r²SCAN+rVV10 predicts that K$_2$PbCl$_8$ [No. 12] has a mean K Bader volume of 21.9 Å^3, a mean Pb Bader volume of 16.4 Å^3 and a mean Cl Bader volume of 33.1 Å^3.